DFT results

* isolated Mg⁰–Ir⁰ atom pair, lowest state found, E(AB) − E(A) − E(B): scalar-relativistic LDA (remark: not checked against measurements; lacks spin-orbit coupling, which matters here) E_int at R = 1.5 Å 9.701 eV, E_int at R = 1.6 Å 5.473 eV, E_int at R = 1.8 Å 0.430 eV, E_int at R = 2 Å -1.638 eV, E_int at R = 2.2 Å -2.276 eV
* isolated Al⁰–Ge⁰ atom pair, lowest state found, E(AB) − E(A) − E(B): scalar-relativistic PBE0 (remark: not checked against measurements) E_int at R = 0.5 Å 827.4 eV, E_int at R = 0.6 Å 484.8 eV, E_int at R = 0.7 Å 281.3 eV, E_int at R = 0.8 Å 166.0 eV, E_int at R = 0.9 Å 102.2 eV, E_int at R = 1 Å 65.86 eV
* isolated Na⁰–Ar⁰ atom pair, lowest state found, E(AB) − E(A) − E(B): scalar-relativistic r2SCAN (remark: not checked against measurements) E_int at R = 1.5 Å 10.36 eV, E_int at R = 1.6 Å 7.090 eV, E_int at R = 1.8 Å 3.300 eV, E_int at R = 2 Å 1.557 eV, E_int at R = 2.2 Å 0.764 eV, E_int at R = 2.4 Å 0.401 eV
* isolated Ar⁰–Cu⁰ atom pair, lowest state found, E(AB) − E(A) − E(B): scalar-relativistic MP2 (remark: not checked against measurements) E_int at R = 1.8 Å 1.816 eV, E_int at R = 2 Å 0.839 eV, E_int at R = 2.2 Å 0.459 eV, E_int at R = 2.4 Å 0.278 eV, E_int at R = 2.6 Å 0.171 eV, E_int at R = 2.8 Å 0.098 eV
* an isolated pair of neutral Rb and Ru atoms, lowest electronic state found, relative to the separate atoms: scalar-relativistic PBE0 (remark: not checked against measurements) E_int at R = 0.3 Å 9920.8 eV, E_int at R = 0.35 Å 6674.3 eV, E_int at R = 0.4 Å 4733.7 eV, E_int at R = 0.45 Å 3363.3 eV, E_int at R = 0.5 Å 2401.0 eV, E_int at R = 0.6 Å 1326.7 eV
* isolated N⁰–Ti⁰ atom pair, lowest state found, E(AB) − E(A) − E(B): scalar-relativistic r2SCAN (remark: not checked against measurements; r2SCAN's free Ti atom has a configuration that isn't the lowest in CCSD(T)) E_int at R = 1.3 Å -2.330 eV, E_int at R = 1.4 Å -4.106 eV
* isolated Na⁰–Xe⁰ atom pair, lowest state found, E(AB) − E(A) − E(B): scalar-relativistic CCSD(T) (remark: not checked against measurements) E_int at R = 0.2 Å 10465.3 eV, E_int at R = 0.25 Å 6458.1 eV, E_int at R = 0.3 Å 4300.1 eV, E_int at R = 0.4 Å 2132.3 eV, E_int at R = 0.45 Å 1544.3 eV, E_int at R = 0.5 Å 1146.6 eV
* an isolated pair of neutral Y and Mo atoms, lowest electronic state found, relative to the separate atoms: scalar-relativistic MP2 (remark: not checked against measurements; far from CCSD(T), as second order isn't enough) E_int at R = 1.5 Å 14.33 eV, E_int at R = 1.6 Å 6.860 eV
* isolated Na⁰–Tl⁰ atom pair, lowest state found, E(AB) − E(A) − E(B): scalar-relativistic PBE0 (remark: not checked against measurements) E_int at R = 0.25 Å 8499.8 eV, E_int at R = 0.3 Å 5462.0 eV, E_int at R = 0.35 Å 3689.3 eV, E_int at R = 0.4 Å 2587.4 eV, E_int at R = 0.45 Å 1858.7 eV, E_int at R = 0.5 Å 1356.6 eV
* isolated Sr⁰–Rh⁰ atom pair, lowest state found, E(AB) − E(A) − E(B): scalar-relativistic ωB97M-V (remark: not checked against measurements) E_int at R = 2.2 Å -1.350 eV
* isolated Te⁰–Cs⁰ atom pair, lowest state found, E(AB) − E(A) − E(B): scalar-relativistic MP2 (remark: not checked against measurements) E_int at R = 0.8 Å 809.4 eV, E_int at R = 0.9 Å 521.1 eV, E_int at R = 1 Å 339.8 eV, E_int at R = 1.1 Å 228.7 eV, E_int at R = 1.2 Å 157.8 eV, E_int at R = 1.3 Å 110.9 eV
* isolated Ne⁰–P⁰ atom pair, lowest state found, E(AB) − E(A) − E(B): scalar-relativistic MP2 (remark: not checked against measurements) E_int at R = 1.4 Å 7.167 eV, E_int at R = 1.5 Å 5.486 eV, E_int at R = 1.6 Å 4.382 eV, E_int at R = 1.8 Å 2.990 eV, E_int at R = 2 Å 1.663 eV, E_int at R = 2.2 Å 0.894 eV